non-crystalline InGaZnO<sub>4</sub>, In atom (neighbours O at 2.08, 2.14, 2.21 and 2.30 Å; H at 1.73 Å; nearest metal Zn at 3.23 Å; 1.73 Å from the defect) at interstitial H (charge -1; as H on metal; nearest metals In at 1.7 Å, Ga at 1.9 Å, Ga at 2.9 Å, In at 3.4 Å and In at 3.5 Å) by r2SCAN ΔSCF (remark: not checked against measurements; a learned potential made the glass; usually not the lowest form at this charge; without the cell's charged background, about 0.2 eV higher per unit of positive charge) => core-level In 3d binding-energy shift (relative to its element's mean in the defect-free film) 0.13 eV
Pca2_1 HfO<sub>2</sub> (100) slab in vacuum (6 cation layers), polar axis c, with 4 H2O taken up on each face per 25 Å² cell by r2SCAN on r2SCAN+rVV10 geometries (remark: not checked against measurements; some molecules are loosely bound and turn easily; sensitive to the arrangement of H) => magnitude of the difference between its faces' vacuum levels 0.01 eV
half-Heusler MgAuSn (F-43m) by PBEsol + Boltzmann transport with electron-phonon scattering (remark: the same calculation in r2SCAN missed its lab check) => phonon-limited resistivity at 295 K 7.23 μΩ cm, electron mean free path at 295 K, as ρλ over the phonon-limited resistivity 16.6 nm
glassy HfAl<sub>2</sub>O<sub>5</sub>, reaction Hf-O + HF → Hf-F + H-O of one molecule with one Hf-O bond, at one 2.01 Å bond picked for a low transition state, with the attacked Hf bonded to 6 O, and the leaving O to 2 Al and 1 Hf at angles of 107° and 136° to the bond, in the product by r2SCAN+rVV10 (remark: a learned potential made the glass; other bonds change too; the molecule falls apart with no barrier; the attacked bond doesn't fully break) => distance from the attacked Hf to the leaving O 2.22 Å, distance from the attacked Hf to the molecule's F 2.08 Å, distance from the molecule's F to the transferred H 1.54 Å, distance from the leaving O to the transferred H 1.01 Å
amorphous La<sub>2</sub>O<sub>3</sub> on an amorphous HfO<sub>2</sub> substrate, mean line of the regular O atoms inside the amorphous HfO2 in a stack by r2SCAN ΔSCF on HSE06 geometries (remark: one small model of the interface; includes this model's interface dipole) => core-level O 1s binding energy (from the valence band maximum of amorphous La2O3, calibrated to one measured line) 528.81 eV
gas-phase reaction WO3 → WO2 + O by CCSD(T)//PBE0-D3(BJ) (remark: not checked against measurements) => bond dissociation enthalpy at 298 K 577.4 kJ/mol
the gas-phase dissociative ionization e⁻ + 1-C4H8 → CH3CHCHCH2⁺ + H + 2 e⁻, parent molecule: 1-butene by B2GP-PLYP-D3(BJ)//ωB97X-D3(BJ) (remark: this method's mean absolute error is over its lab check's limit) => thermochemical threshold energy at 0 K 10.78 eV
amorphous 3:1:2 indium-gallium-zinc oxide, O atom (bonded to 2 In and 1 Ga; to 1 In, 1 Ga and 1 Zn without the defect; 3.71 Å from the defect) at interstitial H (charge +1; as a hydroxyl; nearest metals Zn at 2.4 Å, In at 2.5 Å, Ga at 2.6 Å, Ga at 2.9 Å and In at 2.9 Å) by LAK on r2SCAN geometries (remark: such values missed their lab check; a learned potential made the glass; includes a lasting rearrangement of the glass) => quadrupole coupling C_Q of ¹⁷O 5.06 MHz
Σ11 (332)[1-10] symmetric tilt grain boundary in bcc Mo by r2SCAN + Landauer transport (remark: this method missed its lab check; may not be converged) => specific resistance 0.916 fΩ m², mean electron reflection probability 52.4 %, Landauer conductance per area 0.5724 ×10¹⁵ S/m²
the aqueous cleavage of the Si-N bond of Si(NH2)3-NHSi(NH2)3 (a cluster model of silicon nitride) by acid hydrolysis with H3O⁺, 3 further explicit waters, etchant at 1 mol/L, associative path by LC-ωPBE-D3(BJ)/SMD//B3LYP-D4 (remark: this method missed its lab check) => Gibbs energy of the fourth intermediate relative to the separated reactants (adduct, 25 °C) -39.2 kJ/mol, Gibbs energy of the fifth intermediate relative to the separated reactants (adduct, 25 °C) -72.7 kJ/mol, Gibbs energy of the sixth transition state relative to the separated reactants (Si-N breaks, 25 °C) -37.4 kJ/mol, Gibbs energy of the product complex relative to the separated reactants (25 °C) -131.2 kJ/mol
gas-phase reaction Al(CH3CH(CH2)CH3)2(CH3) → Al(CH3CH(CH2)CH3)(CH3CHCH2)(CH3) + CH3 by RPBE//PBE0-D3(BJ) (remark: not checked against measurements) => reaction enthalpy at 298 K 265.5 kJ/mol
amorphous In-Ga oxide (In:Ga = 1:2), In atom (neighbours O at 2.10, 2.14, 2.16, 2.18, 2.19 and 2.27 Å; nearest metal Ga at 3.10 Å; 3.06 Å from the defect) at interstitial H (charge +1; as a hydroxyl; nearest metals Ga at 2.4 Å, Ga at 2.5 Å, In at 2.6 Å, In at 2.9 Å and In at 3.1 Å) by HSE06 ΔSCF on r2SCAN geometries (remark: not checked against measurements; a learned potential made the glass; without the cell's charged background, about 0.2 eV higher per unit of positive charge) => core-level In 3d binding-energy shift (relative to its element's mean in the defect-free film) -0.14 eV
N occupying the oxygen site in amorphous 2:2:1 In-Ga-Zn oxide, at an O site originally bonded to Ga at 1.93 Å, In at 2.09 Å, Zn at 2.15 Å, In at 2.15 Å, Fermi level at the conduction band minimum, against ½N2 and ½O2 by HSE06 (remark: a learned potential made the glass; not checked against measurements, and a related check on crystals missed; one site in one model) => formation energy (charge +1) 5.77 eV, formation energy (charge -1) 4.18 eV
isolated C⁰–Zn⁰ atom pair, lowest electronic state found, relative to the separate atoms by scalar-relativistic Hartree-Fock (remark: not checked against measurements) => interaction energy (0.125 Å apart) 8706.0 eV, interaction energy (0.15 Å apart) 6294.6 eV, interaction energy (0.2 Å apart) 3565.2 eV, interaction energy (0.25 Å apart) 2200.3 eV, interaction energy (0.3 Å apart) 1460.0 eV, interaction energy (0.35 Å apart) 1022.9 eV
reaction (EtCp)* → cyclo[C(CHCH3)CHCHCHCH]* + H* on Si-terminated NiSi2(111) by harmonic transition-state theory on rev-vdW-DF2 (remark: this method missed its lab check on barriers) => log10 of the forward rate constant in s⁻¹ (200 °C) 5.7, log10 of the forward rate constant in s⁻¹ (300 °C) 6.8, log10 of the forward rate constant in s⁻¹ (400 °C) 7.6, log10 of the backward rate constant in s⁻¹ (300 °C, per site at unit coverages) 3.7
the reaction SiHI3* → SiI3* + H* on δ-Ni2Si(100) by non-spin-polarized r2SCAN+rVV10//rev-vdW-DF2 in VASP (remark: the same calculation in rev-vdW-DF2 missed its lab check; these minima needn't be the lowest) => forward barrier from the local minimum just before the transition state 0.023 eV, reverse barrier from the local minimum just after the transition state 0.194 eV
aq. HO<sub>2</sub>⁻ oxidation of Ge(SiH<sub>3</sub>)(OH)<sub>2</sub>-SiH<sub>3</sub> (Ge-Si bond, cluster model for SiGe), 3 further explicit waters, etchant at 1 mol/L, multistep oxidation by PBE0-D3(BJ)/SMD//B3LYP-D4 (remark: this method missed its lab check; no saddle was found, so a constrained structure stands in for it) => Gibbs energy of the first transition state relative to the separated reactants (Ge-O forms, 25 °C) 27.1 kJ/mol
the reaction SiH2Br* → SiHBr* + H* on Si-terminated TiSi(210) (axes b < c < a) by optB88-vdW//rev-vdW-DF2 (remark: the same calculation in rev-vdW-DF2 missed its lab check) => activation barrier from the adsorbed reactant 0.43 eV
cyclo[CH<sub>2</sub>CH<sub>2</sub>CH<sub>2</sub>CH<sub>2</sub>CH](ads) → cyclo[CH<sub>2</sub>CH<sub>2</sub>CH<sub>2</sub>CHCH](ads) + H(ads) on the Al-terminated (001) surface of θ-CuAl<sub>2</sub> by r2SCAN+rVV10//rev-vdW-DF2 (remark: not checked against measurements) => reaction energy (each species adsorbed separately) 0.02 eV
isolated Co⁰–Rh⁰ atom pair, lowest electronic state found, spin-unrestricted by scalar-relativistic r2SCAN (remark: spin-contaminated, so the true ground state's may differ) => net number of unpaired spins (1 Å apart) 2, net number of unpaired spins (1.1 Å apart) 2, net number of unpaired spins (1.2 Å apart) 2
antipolar o-ZrO<sub>2</sub> (Pbca) with Ge substituted at 6.25% of the cation sites, clamped to the polar phase's (111) plane at +1% biaxial strain, in its own lowest orientation, one quasi-random Zr30Ge2O64 cell by r2SCAN (remark: not checked against measurements) => energy relative to the polar Pca21 film 40.4 meV per formula unit
homonuclear pair of neutral hafnium atoms in isolation, lowest electronic state found, head-on collision, by centre-of-mass energy by scalar-relativistic r2SCAN (remark: not checked against measurements) => distance of closest approach (at 300 eV) 0.968 Å, distance of closest approach (at 1000 eV) 0.747 Å, distance of closest approach (at 3000 eV) 0.570 Å
iridium monosilicide (Pnma), random substitution of silicon by iridium, 3.0 per 100 lattice sites, or 6% of the Si sites by PBEsol (remark: part may come from the host's own distortion; a cell changed shape, which a film might not allow) => root-mean-square displacement of the atoms from their lattice sites 0.14 Å, largest principal strain against the perfect crystal at equal volume (in any cell, uncertain by up to 2 points) 4.8 %
e + La(NH<sub>2</sub>) → La+ + NH<sub>2</sub>- + e (ion-pair production, gas phase) by PBE0-D3(BJ)//ωB97X-D3(BJ) (remark: not checked against measurements; an atom's spin-orbit lowering may be too small) => thermochemical threshold energy at 0 K 8.89 eV
[Fe(NO<sub>3</sub>)<sub>3</sub>(H<sub>2</sub>O)<sub>2</sub>] species in an aqueous medium, pentagonal bipyramidal, sextet, ligand bound by 5 O; ligand, in any protonation state: nitrate by B3LYP-D4/C-PCM with 12 explicit outer waters => mean bond length from Fe to the ligand's O 2.151 Å, mean bond length from Fe to water 2.023 Å, number of hydrogen bonds donated to the outer waters 4, number of hydrogen bonds accepted from the outer waters 4
surface reaction Si<sub>2</sub>H<sub>6</sub>* → SiH<sub>3</sub>SiH<sub>2</sub>* + H* on the Si-terminated MnP-type RhSi(011) surface (axes b < a < c) by harmonic transition-state theory on rev-vdW-DF2 (remark: this method missed its lab check on barriers; an adsorbate has partly split; no saddle, as the path falls straight to the products) => log10 of the backward rate constant in s⁻¹ (300 °C, per site at unit coverages) 3.8
alpha-quartz silica (P3<sub>2</sub>21), C–O complex (C<sub>Si</sub>–O<sub>i</sub>), charge 0, C1 symmetry, local vibrational mode: the 3rd highest of 5, mainly a stretch of O-O, in a phonon gap by RPBE at r2SCAN's lattice (remark: its lab check passed, but had no case like this) => harmonic wavenumber 916 cm-1
fluorinated w-ZnO(0001) slab (bridging F: 5.6 nm⁻²) with 3.7 HF nm⁻² adsorbed, 1.08 nm² cell by r2SCAN+rVV10 (remark: a rebuilt layer, which a real surface needn't reach; the polar slab has an unscreened field) => shift of the vacuum level from the unmodified surface (against the potential deep in the slab) -0.95 eV
gaseous IrCp, name: (cyclopentadienyl)iridium by r2SCAN-D4//ωB97X-D3(BJ) (remark: the singlet is spin-contaminated, so the true gap is probably about twice this) => electronic energy of the singlet relative to the triplet 0.33 eV
germanium, substitutional Rh atom, at the measured lattice, charge +1, atom: Ge with 1 Rh at 2.37 Å and 3 Ge at 2.48 Å, 2.4 Å from the defect by r2SCAN ΔSCF (remark: such values missed their lab check; one k-point can split like atoms by about 0.3 eV; less sure, as charge may have moved towards the hole) => core-level Ge 2p binding-energy shift (relative to the perfect crystal) 0.07 eV, final-state (screening) part of the Ge 2p shift (relative to the perfect crystal) -0.07 eV
the reaction CCCC* → CCC* + C* on Ni/Si-terminated NiSi(111) by rev-vdW-DF2 (remark: not checked against measurements; the surface itself rearranges) => reaction energy (each species adsorbed separately) -0.06 eV
SiFI adsorbed on the TiSi<sub>2</sub> (131) facet terminated by silicon and titanium (C54 structure, a axis shortest, c axis longest) by rev-vdW-DF2 (remark: some starts fell apart, so it may be short-lived) => shortest bond from adsorbate F to surface Ti 2.17 Å, shortest bond from adsorbate Si to surface Si 2.33 Å, shortest bond from adsorbate Si to surface Ti 2.75 Å, shortest bond from adsorbate I to surface Ti 2.90 Å, F-Si bond length within the adsorbate 1.78 Å, Si-I bond length within the adsorbate 2.66 Å